First-principles data

1. Sn9Mg2Ba3 in Immm: r²SCAN interband ε2 (3 eV) 18, interband ε2 (5 eV) 4.3
2. Sc5IrPt2In2 in P4/mbm: r²SCAN interband ε2 (3 eV) 13, interband ε2 (5 eV) 9.6
3. Zn2RhLa in Cmcm: r²SCAN interband ε2 (0.5 eV) 49, interband ε2 (0.75 eV) 38, interband ε2 (1 eV) 24, interband ε2 (1.25 eV) 22, interband ε2 (1.5 eV) 22, interband ε2 (2 eV) 18
4. Al2RuNi9 in P4/mmm: r²SCAN interband ε2 (0.5 eV) 58, interband ε2 (0.75 eV) 54, interband ε2 (1 eV) 50, interband ε2 (1.25 eV) 49, interband ε2 (1.5 eV) 43, interband ε2 (2 eV) 27
5. MgSc2Hf3N6 in C2/m: r²SCAN interband ε2 (3 eV) 0.67, interband ε2 (5 eV) 4.3
6. Co3MnN in Pm-3m: r²SCAN interband ε2 (3 eV) 20, interband ε2 (5 eV) 8.4
7. AgPdMgGe in F-43m: r²SCAN interband ε2 (0.5 eV) 34, interband ε2 (0.75 eV) 27, interband ε2 (1 eV) 16, interband ε2 (1.25 eV) 12, interband ε2 (1.5 eV) 7.9, interband ε2 (2 eV) 16
8. Sn2RuZr6 in P-62m: r²SCAN interband ε2 (0.5 eV) 44, interband ε2 (0.75 eV) 38, interband ε2 (1 eV) 31, interband ε2 (1.25 eV) 28, interband ε2 (1.5 eV) 23, interband ε2 (2 eV) 19
9. GaZn3Ag in Cmcm: r²SCAN interband ε2 (3 eV) 12, interband ε2 (5 eV) 2.4
10. CuAs in P63/mmc: r²SCAN interband ε2 (3 eV) 5.3, interband ε2 (5 eV) 8.3
11. InRhTi2 in P4/mmm: r²SCAN interband ε2 (3 eV) 18, interband ε2 (5 eV) 15
12. Bi4Ag3S8 in C2/m: r²SCAN interband ε2 (0.5 eV) 12, interband ε2 (0.75 eV) 8.3, interband ε2 (1 eV) 8.9, interband ε2 (1.25 eV) 8.8, interband ε2 (1.5 eV) 10, interband ε2 (2 eV) 13